Simulation summary

We ran r2SCAN+rVV10 on cubic CaS (100) on top of cubic ZnSe (100) and found that its work of separation (WoS) is 0.808 J m⁻², its shortest nearest-neighbor distance across the interface is 2.38 angstrom and its interface dipole is -1.22 eV. We ran r2SCAN+rVV10 on face-centered cubic Al (100) on top of tetragonal CaHI (001) (remark: this method failed a lab check: work of separation) and found that its work of separation (WoS) is 0.233 J m⁻². We ran r2SCAN+rVV10 on fcc Cu (111) on top of 3R-CuCrO2 (1-102) (remark: this method failed a lab check: work of separation) and found that its work of separation (WoS) is 1.48 J m⁻². We ran r2SCAN+rVV10 on Pa-3 PtAs2(110) on F-43m InP(110), fit 2 and found that its work of separation (WoS) is 1.53 J m⁻², its shortest nearest-neighbor distance across the interface is 2.40 angstrom and its interface dipole is 0.242 eV. We ran r2SCAN+rVV10 on cubic CaO (100) on top of half-Heusler YPtSb (110), coincidence cell 2 and found that its work of separation (WoS) is 0.958 J m⁻², its shortest nearest-neighbor distance across the interface is 2.27 angstrom and its interface dipole is -2.12 eV. When R-3m Ti5Al2C3(0001) on P-3m1 Ta2C(0001), fit 2 is calculated with r2SCAN+rVV10, the work of separation (WoS) is 4.67 J m⁻², the shortest nearest-neighbor distance across the interface is 2.72 angstrom and the CPD is -0.286 eV. When the interface between W (110) and KCl (001) is calculated with r2SCAN+rVV10 (remark: this method failed a lab check: a work of adhesion's change between two substrates), the interfacial cleavage energy is 0.430 J m⁻², the work of adhesion Wad (at most 2γ_metal) is 0.432 J m⁻² and the wetting angle is 153 deg. When face-centered cubic Au (111) on top of rhombohedral B6P (0001) is calculated with r2SCAN+rVV10 (remark: this method failed a lab check: work of separation), the work of separation (WoS) is 3.23 J m⁻².